DFT results

When the (10-10) surface of Ti3Cu4Si2 (space group P-62m) (10.5 Å film) is calculated with HSE06, the density of states within about 0.2 eV of the Fermi energy is 0.360 states/eV per atom.
We ran rVV10 on a neutral S vacancy (site 2 of 3) in W3MoS6Se2 (space group P-6m2) (36-atom cell, from the pure elements) and found that its formation enthalpy is 3.25 eV.
When Y3NiLiCuAl3 (space group P-62c) is calculated with optPBE-vdW, the density of states within about 0.4 eV of the Fermi energy is 0.799 states/eV per atom.
We ran mTASK on Te substituting for Se (site 1 of 3) in a sheet of GaSe (1 in 18) (remark: doubtful) and found that its electron affinity χ is 2.57 eV.
When Cu6TaVTe8 (space group P-4m2) is calculated with r²SCAN, the E_form is -0.32 eV per atom.
We ran r²SCAN+D3(BJ) on CaV2O5 (space group Cmcm) (remark: doubtful) and found that its effective mass of electrons is 3.31 m_e.
When the (101) surface of AuCuIn4 (space group P4/mmm) (3.7 Å thick) is calculated with MACE-MPA-0 (machine-learned potential), the surface energy σ is 0.52 J m-2.
We ran PBEsol on Ca2PtNi3 (space group R-3m) and found that its density of states within about 0.4 eV of the Fermi energy is 0.754 states/eV per atom.